Calculated properties

transition-state theory on rev-vdW-DF2//r²SCAN+rVV10 run on bare W(110), reaction SiH2I2 → SiH2I* + I* at a full inhibitor layer of (dimethylamino)trimethylsilane (bound by SiMe3(NMe2) → SiC5H14N* + ½ H2; 2.0 per nm²), 1.48 nm² cell, gas at 10 Pa (remark: not checked against measurements; from a constrained structure, not a true saddle; other bonds change too; the inhibitors move aside, over an unknown barrier; the top may be a constrained point on the way into the layer; with estimated vibrations) finished: base-10 logarithm of the per-site net rate in s⁻¹ at 250 °C, assuming no competing reactions = -5.1, base-10 logarithm of the per-site net rate in s⁻¹ at 400 °C, assuming no competing reactions = -4.2, base-10 logarithm of the per-site net rate in s⁻¹ at 550 °C, assuming no competing reactions = -3.5
optB88-vdW//rev-vdW-DF2 run on AlH2(N(CH3)2) adsorbed on Al-terminated γ-TiAl(110) (remark: the same calculation in rev-vdW-DF2 missed its lab check on binding energies) finished: ΔG of adsorption at 200 °C and a pressure of 10 Pa, harmonic adsorbate model = -0.86 eV, ΔG of adsorption at 300 °C and a pressure of 10 Pa, harmonic adsorbate model = -0.58 eV, ΔG of adsorption at 400 °C and a pressure of 10 Pa, harmonic adsorbate model = -0.30 eV
r2SCAN run on Al6Re (Cmcm) (remark: not checked against measurements) finished: total Fermi surface area, summed over both spins = 10.7 Å⁻², average Fermi velocity = 6.07 ×10⁵ m/s, density of states at the Fermi level = 0.198 states/(eV atom)
ωB97M-V//r²SCAN+rVV10 run on hydroxylated α-Al2O3(0001), with 15.3 bridging OH per nm², reaction O-H* + O-Co(C5H5)* → (O)2Co* + CpH (later ligand exchange; following O-H* + CoCp2 → O-Co(C5H5)* + CpH; the grafted Co is bonded to one O and two OH of the surface), 1.37 nm² cell (remark: not checked against measurements; its electronic state is in doubt; the initial surface has a lower form; the reference surface isn't in its lowest form; the surface rearranged as it relaxed) finished: ΔE_rxn (separated products) = 2.17 eV, E_rxn to the isolated products, best site sampled = 1.57 eV, reaction energy, final state = products on the surface before desorption = 0.87 eV
r²SCAN+rVV10//rev-vdW-DF2 run on reaction Rh(MeCp)(chd)* → Rh(cyclo[C(CH2)CHCHCHCH])(chd)* + H* on Rh(211), chd: 1,3-cyclohexadiene (remark: this method puts whole depositions too far uphill; a bond is so stretched that an adsorbate may be little more than its pieces; the slab's lower magnetic state isn't used) finished: energy of reaction with all species adsorbed separately = -1.79 eV
r²SCAN+rVV10 run on amorphous AlN, reaction Al-N + H2 → Al-H + H-N of one molecule with one Al-N bond, lowest found in a search over such bonds (remark: barely checked against measurements; a learned potential made the glass; probably about 0.2 eV too low, to judge by coupled cluster on molecules; the search is unsure in glasses with a metal; the molecule may have easier ways to react) finished: reaction barrier measured from the free molecule and the empty glass = 0.75 eV
r2SCAN run on wurtzite ZnO (P63mc), Li on Zn's site next to interstitial H, charge 0, C3v symmetry, local vibrational mode: the 2nd highest of 5, a bend or wag of H across its bond to O, 2-fold degenerate finished: harmonic vibrational frequency = 690 cm-1, harmonic wavenumber ν̃ of the ⁶Li-labeled defect (⁶Li replacing ⁷Li) = 699 cm-1
r²SCAN on r²SCAN+rVV10 geometries run on β-Si3N4(0001) (6.0 NH2/nm², 6.0 NH/nm²), N atom (in Cl2H2HfN; bonded to 2 H and Hf; accepting an H bond from N) of the adsorbed product of the step N-HfCl3* + NH3 → N-HfCl2(NH2)* + HCl (earlier: HfCl4 binds at N-H and loses Cl as HCl), at a coverage of 0.67/nm² (remark: the product may have lower forms) finished: Bader charge on N in the ground state = -1.37 e, net Bader charge of the core-ionized nitrogen atom, core-hole charge included = -1.26 e, number of electrons gained by the adsorbate on core-hole formation from Bader analysis, which overestimates the charge transfer = 0.22
rev-vdW-DF2 run on reaction ZrCp2* + H* → Zr(Cp)* + CpH* on Si-terminated ZrSi2(021) (axes c < a < b) (remark: this method puts whole depositions too far uphill) finished: energy of reaction with all species adsorbed separately = -0.17 eV
r2SCAN run on interstitial hydrogen impurity at the Σ5 (310)[001] symmetric tilt grain boundary of CsCl-type IrAl, most energetically favourable interstice, solute density of one atom per 0.85 nm² (remark: not checked against measurements) finished: energy change on segregation from an interstitial site in bulk IrAl (negative if energetically favourable) = -1.62 eV
r2SCAN run on YNi2Ge2 (I4/mmm) (remark: not checked against measurements) finished: λ = 0.449, λtr along the a axis = 0.542, transport electron-phonon coupling constant λtr along c = 0.419, ωln (log-averaged phonon frequency) = 12.8 meV
r2SCAN run on fluorine impurity at the (10-12)[1-210] symmetric tilt boundary in hexagonal close-packed ruthenium, Ru substitutional site, 1.9 Å off the boundary plane, 1 solute/0.69 nm² (remark: this method missed its lab check) finished: energy change on moving the solute from a substitutional site in bulk Ru to the segregation site = -0.83 eV